Computed values

Task: estimate the rev-vdW-DF2 result for SnZrS2Se2 [C2/m].
Answer: heat of formation -0.9 eV per atom